SSe3SiSn2 in Cm, #8, Cm atomic arrangement with 39% mixed pairs / MACE-MPA-0 (machine-learned potential) / energy relative to the Cm order with 56% unlike pairs: 0.840 meV/atom